{"compound": "cubic TiIrZnAl", "space_group": "F-43m", "method": "AK13", "remark": "doubtful", "ε_∞ (isotropic average)": 26.07, "directionally averaged long-wavelength refractive index": 5.106}
{"compound": "monoclinic Sr₂Ga₂Al₂TeS₇", "space_group": "Cm", "method": "GGA-PBEsol", "ε_∞ (isotropic average)": 5.530, "directionally averaged long-wavelength refractive index": 2.352}